First-principles data

Q: What does DFT-r2SCAN give for hexagonal B2Zr (space group P6/mmm, No. 191) (AlB2-type, uniaxial tension along [0001], other stress components relaxed)?
A: The Zr-B bond length (most elongated bond of this type) under a tensile strain of 0% is 2.549 Å, the Zr-B bond length (most elongated bond of this type) under a tensile strain of 1% is 2.559 Å, the Zr-B bond length (most elongated bond of this type) under a tensile strain of 2.5% is 2.574 Å, the Zr-B bond length (most elongated bond of this type) under a tensile strain of 5% is 2.601 Å, the Zr-B bond length (most elongated bond of this type) under a tensile strain of 7.5% is 2.628 Å and the Zr-B bond length (most elongated bond of this type) under a tensile strain of 10% is 2.657 Å.